formula  symmetry  case  theory  remark  result
an extra C atom in amorphous Ta4N5  -  in one cell, at the highest saddle of the easiest endless path, with nearby atoms N 1.45, Ta 2.09, Ta 2.22, Ta 2.25, Ta 2.33 Å away, without zero-point energy  r²SCAN  not checked against measurements; for H in metallic glasses such barriers are mostly above the measured ones; a learned potential made the glass  activation energy of permeation (per atom, from diamond) 3.80 eV; activation energy of diffusion 4.02 eV
complex formed between AlH(CH3)2 and CH3 prior to the gas-phase abstraction yielding AlH(CH2)(CH3) and CH4  -  doublet spin state  PW6B95-D3(BJ)//ωB97X-D3(BJ)  not checked against measurements  enthalpy at 298 K relative to the separated reactants -29.3 kJ/mol
Si(nPr)(OMe)3 adsorbed on TiN(111), with a full layer of NH in the places of the next N  -  molecular adsorption, coverage 0.68 nm⁻²  vdW-DF2  not checked against measurements; an idealized termination  adsorption energy (negative if bound) -0.69 eV
aqueous cleavage of the Sn-O bond of Sn(OH)3-OZn(OH)(H2O)2 (a cluster model of an oxide of In, Ga, Zn or Sn, such as IGZO or ITO) by OH⁻  -  3 additional explicit water molecules, 1 M etchant, hydrolysis  LC-ωPBE-D3(BJ)/SMD//B3LYP-D4  this method missed its lab check; the metal has fewer neighbors than in many solids, so may react far more easily than its film; the metal may hold too few waters; ωB97M-V's barriers on metals are below measured ones; forms with a further bridge, which can be much lower, were left out  Gibbs energy barrier at 25 °C (largest rise from the reactants or any minimum reached first) 54.5 kJ/mol; log10 of the Eyring rate per bond in s⁻¹ (25 °C, 1 mol/L of etchant) 3.2
bulk LaCl3  P63/m  etch reaction LaCl3(s) + 2 Hacac(g) → LaCl(acac)2(g) + 2 HCl(g)  rev-vdW-DF2//r2SCAN+rVV10  only r2SCAN+rVV10 has a lab check's verdict  overall reaction energy per atom removed 2.36 eV
Si0.5Ge0.5 (100) (2x1, H termination, 1 H/dimer atom)  -  reaction Si-H* + HfCl4 → Si-HfCl3* + HCl (ligand exchange on a hydrogen-ended surface), 1.22 nm² surface cell  transition-state theory on ωB97M-V//r2SCAN+rVV10  not checked against measurements; one random arrangement of the alloy; the products lie above the transition state  log10 of the rate of crossing the barrier in s⁻¹ (from the gas at 1 Torr, per free site, 100 °C) -15.4; log10 of the rate of crossing the barrier in s⁻¹ (from the gas at 1 Torr, per free site, 200 °C) -11.7; log10 of the rate of crossing the barrier in s⁻¹ (from the gas at 1 Torr, per free site, 300 °C) -9.3; log10 of the rate of crossing the barrier in s⁻¹ (from the gas at 1 Torr, per free site, 400 °C) -7.6; log10 of the rate constant of crossing the barrier in s⁻¹ (from the adsorbed state, 100 °C) -10.7; log10 of the rate constant of crossing the barrier in s⁻¹ (from the adsorbed state, 200 °C) -5.6
amorphous In-Ga-O with In:Ga = 1:1  -  O atom (bonded to 1 In and 2 Ga; 2.83 Å from the defect) at interstitial H (charge +1; as a hydroxyl; nearest metals Ga at 2.4 Å, In at 2.7 Å, Ga at 3.0 Å, Ga at 3.0 Å and In at 3.1 Å)  HSE06 on r2SCAN geometries  such values missed their lab check; a learned potential made the glass  quadrupole coupling C_Q of ¹⁷O 5.10 MHz
wurtzite AlN  P63mc  Mg on Al's site next to interstitial H, charge 0, atom: N with 3 Al at 1.84 to 1.85 Å and 1 Mg at 2.01 Å, 2.0 Å from the defect  r2SCAN ΔSCF  such values missed their lab check  core-level N 1s binding-energy shift (relative to the perfect crystal) -0.66 eV; initial-state part of the N 1s shift (relative to the perfect crystal) -0.65 eV; final-state (screening) part of the N 1s shift (relative to the perfect crystal) -0.01 eV
vacancy-compensated Ba-doped Pca2₁ Hf0.75Zr0.25O2, Ba on 3.12% of cation sites and vacancies on 1.56% of O sites  -  relaxed lattice parameters and positions (zero stress), one Hf23Zr8BaO63 SQS, no configurational averaging  LDA  -  mean static permittivity (at fixed strain) 22.2; static permittivity along the long axis a (at fixed strain) 20.0; static permittivity along b (at fixed strain) 23.6; static permittivity along the polar axis c (at fixed strain) 23.0
amorphous In-Zn-O with In:Zn = 1:3  -  Zn atom (neighbours O at 1.96, 1.96, 2.04 and 2.10 Å; H at 1.73 Å; nearest metal Zn at 2.85 Å; 1.73 Å from the defect) at interstitial H (charge 0; as H on metal; nearest metals Zn at 1.7 Å, Zn at 2.1 Å, Zn at 2.8 Å, Zn at 3.0 Å and Zn at 3.1 Å)  r²SCAN  a learned potential made the glass; the structure isn't a minimum in HSE06; this form is never the stable one in HSE06  net s spin on the atom (in its PAW sphere) -0.007 electrons; net p spin on the atom (in its PAW sphere) 0.017 electrons; net d spin on the atom (in its PAW sphere) 0.082 electrons
reaction Sc(cyclo[CCHCHCHCH])* → Sc* + cyclo[CCHCHCHCH]* on Al/Sc-terminated Al3Sc(111) precovered with 10.3 N per nm²  -  surface cell area 1.16 nm²  RPBE//rev-vdW-DF2  the surface itself rearranges; the barrier may be far too high, as the path may not begin at the reactant's lowest pose; the saddle has no imaginary mode on a rigid slab; the layer rearranges into a higher form than its reference, and a lower one may exist; may include a further rebuilding of the surface  reverse activation barrier from the separately adsorbed products 0.89 eV
tetragonal (P42/nmc) Hf0.5Zr0.5O2 with Mg on 3.12% of the cation sites and compensating vacancies on 1.56% of the O sites  -  clamped to the polar phase's (001) plane at -3% biaxial strain, in its own lowest orientation, one quasi-random Zr16Hf15MgO63 cell  r2SCAN+rVV10  this method missed its lab check  energy relative to the polar Pca21 film 4.0 meV per formula unit